DFT results

[HSE06 ΔSCF on r²SCAN+rVV10 geometries] fluorinated monoclinic HfO2(-111) with a surface F density of 18.3 × 10¹⁴ cm⁻², surface Hf atom (bonded to 4 F and 4 O; 2.2 Å below the adsorbate-free surface's top heavy atom) beside intact adsorbed SiHMe3, adsorbed at an areal density of 0.76/nm² (remark: its lab check passed, but had no case like this; the surface is metastable, as it has a lower form; its calibration, in a metal, may not carry over; a bond of the surface opens; less sure for a transition metal in a compound): Hf 4f7/2 binding energy (referenced to the vacuum level of the adsorbate-free surface, calibrated to one measured line) = 24.91 eV